Calculated properties

At the r2SCAN+rVV10 level, a free-standing θ-Al2O3(100) slab (C2/m) with 6 cation layers (2×1 slab supercell, top and bottom each binding 3 H2O per 33 Å² cell, (hkl) in the 11.8 × 2.9 × 5.6 Å setting) (remark: not checked against measurements) shows an effective coordination number in cation layer 1 from the surface, averaged over both faces of 4.8, an effective coordination number in cation layer 2 from the surface, averaged over both faces of 4.9 and an effective coordination number in cation layer 3 from the surface, averaged over both faces of 4.9.

According to r2SCAN+rVV10, polar orthorhombic (Pca21) ZrO2 (+2% biaxially strained (111) film, homogeneous polarization reversal, O ions traversing the metal planes, Pbcm path) (remark: not checked against measurements) has a polarization switching barrier of 149.7 meV per formula unit, a P_s = ΔP/2 along the c axis of 70.5 μC/cm² and a spontaneous polarization P_s perpendicular to the film plane of 40.2 μC/cm².

At the HSE06 level, a F substitutional (F_C) in cubic diamond (C) (charge 0, spin 3/2, about C3v symmetry, nucleus: C with 4 C at 1.53 to 1.55 Å, 2.32 Å from the atom with the most spin, mean of 6 alike) (remark: a state with opposed spins is lower; not HSE06's ground state) shows a principal ¹³C hyperfine coupling constant of smallest magnitude of 11.5 MHz, a middle principal component of the carbon-13 HFC tensor (ordered by magnitude) of 11.7 MHz, a largest-magnitude principal component of the carbon-13 HFC tensor of 16.0 MHz and a core spin-polarisation contribution to the ¹³C Fermi contact term of -1.17 MHz.

According to r2SCAN-D4/SMD//B3LYP-D4 with no outer waters, the aqueous conversion of [Sn(HO2)(OH)3(H2O)2] (octahedral, singlet, ligand bound by 1 O, protonated at O) to [Sn(HO2)(OH)3(H2O)] (trigonal bipyramidal, singlet, ligand bound by 1 O, protonated at O) (balanced by liquid water; ligand, in any protonation state: peroxide) (remark: not checked against measurements) has a standard Gibbs energy change (ΔG°, 25 °C) of 14.8 kJ/mol.